Computed values

formula & symmetry & system & functional & remark & result \\
\hline
the reactant complex of the gas-phase reaction Si(CH3)3(NHSi(CH3)3) + Si(NH2)4 → Si(CH3)3(NHSi(NH2)3) + Si(CH3)3(NH2) & - & singlet; second reactant: a molecular model of an amino group; surface modeled: silicon nitride & ωB97X-D3(BJ) & - & r_H–N (bond formed during the reaction) 2.35 Å; Mayer bond order of the H–N bond formed in the reaction 0.04 \\
unpassivated Ge(100) surface, p(2×2) reconstruction with buckled dimers & - & etch step CH3Cl(g) → CH3 (on 1 Ge) + Cl (on 1 Ge) (CH3Cl breaking its C-Cl bond), surface unit cell of 1.28 nm² & HSE06-D3(BJ)//r2SCAN+rVV10 & not checked against measurements & adsorption energy before reaction (negative if bound) -0.56 eV; energy change from the separated reactants to the product -2.33 eV \\
amorphous In-Ga mixed oxide with a molar In-to-Ga ratio of 2:1 & - & O atom (bonded to 2 In and 2 Ga; 3.28 Å from the defect) at interstitial H (charge +1; as a hydroxyl; nearest metals Ga at 2.3 Å, Ga at 2.5 Å, In at 2.7 Å, In at 3.1 Å and In at 3.3 Å) & HSE06 on r2SCAN geometries & such values missed their lab check; a learned potential made the glass; includes a lasting rearrangement of the glass & electric quadrupole coupling constant C_Q of the O-17 nucleus 2.75 MHz \\
amorphous InGaZnO4 & - & O atom (bonded to 1 In, 1 Ga and 2 Zn; 2.92 Å from the defect) at an O vacancy holding one H (charge +1; as H on metal; the missing O was bonded to 2 Ga and 2 Zn; nearest metals Zn at 1.7 Å, Ga at 1.7 Å, Ga at 2.3 Å, Zn at 2.6 Å and Zn at 3.6 Å) & r2SCAN & such values missed their lab check; a learned potential made the glass & electric quadrupole coupling constant C_Q of the O-17 nucleus 3.22 MHz; asymmetry η$_Q$ of the quadrupole coupling tensor 0.58 \\
the gas-phase ion-pair formation e⁻ + SiOFBr → SiOF⁺ + Br⁻ + e⁻ & - & - & CCSD(T)//ωB97X-D3(BJ) & not checked against measurements & 0 K thermochemical threshold energy 10.41 eV \\
the Σ3 (112)[1-10] symmetric tilt grain boundary in fcc Au & - & - & r2SCAN & this method missed its lab check & grain boundary energy 0.202 J m-2; V$_{xs}$/A 0.23 Å \\
gaseous YCl3(PH3) & - & name: trichloro(phosphine)yttrium & ωB97M-V//ωB97X-D3(BJ) & - & E(cation, optimized) − E(cation, neutral geometry) -1.34 eV; change in anion energy upon geometry optimization from the neutral structure -0.69 eV \\
water-induced Si–C bond rupture in a low-κ organosilicate modeled as a SiF$_3$-CH$_3$ cluster in aqueous solution & - & no further explicit waters, etchant at 1 mol/L, direct path with no adduct & ωB97M-V/C-PCM//B3LYP-D4 & this method missed its lab check & ΔG of the reactant complex vs. separated reactants (25 °C) 12.5 kJ mol⁻¹; Gibbs energy of the transition state relative to the separated reactants (Si-O forms, Si-C breaks and H transfer, 25 °C) 195.4 kJ/mol; product-complex free energy at 25 °C, referenced to the free reactants -63.9 kJ mol⁻¹ \\
the reaction Al(C2H5)2(acac)* → Al(C2H5)2* + acac* on Al-terminated θ-CuAl2(001) & - & acac: acetylacetonate & rev-vdW-DF2 & this method missed its lab check; the surface itself rearranges; DFT didn't follow the whole path & energy barrier for the surface reaction from the adsorbed initial state 1.02 eV; apparent activation energy relative to the gas-phase reactant -1.00 eV \\
rupture of the Si–O linkage of Si(OSiH$_3$)F$_2$-OSiH$_3$ (a molecular model of SiO$_2$) in water on attack by HO$_2$⁻ (whose O–O linkage stays intact) & - & with 3 extra explicit water molecules and 1 M etchant, via an associative route & PBE0-D3(BJ)/SMD//B3LYP-D4 & this method missed its lab check & effective activation Gibbs energy at 25 °C (maximum rise above the lowest preceding minimum, reactants and off-path minima included) 67.7 kJ mol⁻¹; log10 of the pseudo-first-order Eyring rate constant per bond in s⁻¹ at 25 °C and 1 mol/L etchant 0.9 \\
an isolated pair of neutral Co and W atoms & - & lowest electronic state found, head-on collision, by centre-of-mass energy & scalar-relativistic MP2 & not checked against measurements; lacks spin-orbit coupling, which matters here & distance of closest approach at 100 eV 1.041 Å \\
amorphous In-Zn mixed oxide with a molar In-to-Zn ratio of 2:1 & - & Zn atom (bonded to 4 O; 3.71 Å from the defect) at an O vacancy holding one H (charge +1; as H on metal; the missing O was bonded to 4 In; nearest metals In at 2.1 Å, In at 2.2 Å, In at 2.6 Å, In at 3.0 Å and In at 3.5 Å) & LAK on r2SCAN geometries & such values missed their lab check; a learned potential made the glass & electric quadrupole interaction constant C_Q(⁶⁷Zn) -18.0 MHz \\
solid Sn(tBu)2(C5H4NSe)2 (C5H4NSe has SMILES [Se-]c1ccccn1) & - & molecular crystal, space group C2, 1 formula unit per primitive cell & r2SCAN-D4//rev-vdW-DF2 & the same calculation in rev-vdW-DF2 missed its lab check on differences between like compounds & magnitude of the static lattice energy (vibrations neglected) 134.6 kJ mol⁻¹; molar sublimation enthalpy Δ_subH_m(298 K) 131.5 kJ mol⁻¹; D4 vdW part of the vibrationless sublimation energy 89.4 kJ mol⁻¹ \\
amorphous phase of In-Ga-Zn-O with 1:2:1 cation stoichiometry & - & O atom (bonded to 1 In, 1 Ga and 2 Zn; 3.80 Å from the defect) at interstitial H (charge -1; as a hydroxyl; nearest metals Zn at 2.5 Å, Zn at 2.5 Å, Zn at 2.5 Å, Ga at 3.2 Å and Ga at 3.2 Å) & LAK on r2SCAN geometries & such values missed their lab check; a learned potential made the glass; metals trap two of the electrons, and in HSE06 such forms are almost never as stable as charge +1; includes a lasting rearrangement of the glass & electric quadrupole coupling constant C_Q of the O-17 nucleus -2.77 MHz \\
alpha-quartz silicon dioxide & - & B at the Si position (BSi), charge 0, spin 1/2, about C1 symmetry, nucleus: O with 1 Si at 1.66 Å, with the most spin & r2SCAN on HSE06 geometries & in a test radical the isotropic part was over 25% off the all-electron value & ¹⁷O hyperfine coupling (A$_{xx}$ + A$_{yy}$ + A$_{zz}$)/3 -93.9 MHz; axial component of the ¹⁷O hyperfine tensor, (A∥ − A$_{iso}$)/2 -132 MHz \\
cubic platinum & Fm$\bar{3}$m & under [110] uniaxial tensile stress & RPBE & sensitive to the electronic smearing & true tensile stress σ at ε = 1% 1.10 GPa; true tensile stress σ at ε = 1.75% 1.60 GPa; true tensile stress σ at ε = 2.1% 1.77 GPa; true tensile stress σ at ε = 2.5% 1.88 GPa; true tensile stress σ at ε = 3.1% 1.96 GPa; true tensile stress σ at ε = 3.4% 1.97 GPa \\